{"formula": "hexagonal GaAl", "sg": "P6₃/mmc", "xc": "DFT-r2SCAN", "average volume per atom [Å³/atom]": 16.5}
{"formula": "Sr2InN", "sg": "Cmcm", "xc": "DFT-r2SCAN", "average volume per atom [Å³/atom]": 26.1}
{"formula": "TlCrS2", "sg": "R-3m", "xc": "r2SCAN+rVV10", "ΔEf [eV/atom]": -0.84}
{"formula": "hexagonal LiPt₂S₃", "sg": "P6₃mc", "xc": "r2SCAN+rVV10", "net magnetic moment μ [μB/atom]": 0.00}
{"formula": "tetragonal YHfSb", "sg": "I4/mmm", "xc": "DFT-r2SCAN", "remark": "the magnetic order is undecided", "maximum local magnetic moment [μB]": 0.06, "saturation magnetization [T]": 0.04, "abs((N_↑ − N_↓)/(N_↑ + N_↓)) at EF [%]": 23, "magnetic energy difference ΔE = E_other − EFM (lowest-energy other order) [meV per magnetic atom]": 1}
{"formula": "CsLi4BrCl4", "sg": "Amm2", "xc": "DFT-r2SCAN", "average volume per atom [Å³/atom]": 24.3}
{"formula": "tetragonal TiNi₂Si₂", "sg": "I4/mmm", "xc": "DFT-r2SCAN", "vF (rms) [10⁵ m/s]": 3.69}
{"formula": "Ga3SbSe2Br2", "sg": "Imm2", "xc": "HSE06+D3", "average volume per atom [Å³/atom]": 27.9}